bromine replacing one silicon atom 2.8 Å beneath the C54-phase TiSi2(131) surface terminated by silicon and titanium, lattice parameters a < b < c by rev-vdW-DF2 (remark: this method missed its lab check on pure metals) => substitution energy (Br taken from gaseous HBr minus ½ H2, Si returned to solid Si) 1.68 eV, segregation energy (from the like site 4.6 Å deep, negative if this site is favored) 0.05 eV
single Pd_Ru defect on a site 3.9 Å under the stepped (10-15) surface of Ru by BEEF-vdW on rescaled rev-vdW-DF2 geometries (remark: the same calculation in rev-vdW-DF2 missed its lab check on pure metals) => substitution energy (Pd taken from solid Pd, Ru returned to solid Ru) 0.56 eV